Simulation summary

Crystal; Space group; System; Theory; Remark; Result
tetragonal AlNaSe2; #122; uniaxial [110] strain of +1.6%, laterally clamped; r2SCAN+D3(BJ); -; calculated direct band gap 3.297 eV
CrRh6Ag; P4/mmm; -; DFT (PBEsol); -; magnetic moment 0.06 μB per atom
tetragonal NiPtCo2Fe6; #99; -; EAM (force field); doubtful: it relaxed to a cell whose proportions differ from the given one's by over 8%; "elastic stiffness constant C44 121.5 GPa; Hill-averaged Poisson ratio 0.331; longitudinal sound velocity v_l (polycrystalline) 5.268 km/s; speed of sound (shear waves, polycrystal) 2.650 km/s; Debye characteristic temperature from elastic data 391.1 K"
CdRhCl6; R-3; -; DFT (PBEsol); -; E_f -0.71 eV atom⁻¹